{"formula": "amorphous SiO2 with 4.1 OH per 100 Å² of surface", "case": "tricarbonyl(2,3-dimethylbutadiene)ruthenium adsorbed on a full inhibitor layer of butylphosphonic acid (bound by BuPO3H2 + OH* → PC4H10O3* + H2O; 3.4 per nm²), less one molecule per cell,, 1.45 nm² cell", "xc": "optB88-vdW//r2SCAN+rVV10", "remark": "not checked against measurements; one patch of a glass that a learned potential made; the slab has a lower form", "molecular adsorption energy (negative if bound) [eV]": -1.16}